With r²SCAN+rVV10, we obtain for IrI4 (No. 12) a calculated E_gap of 1.46 eV.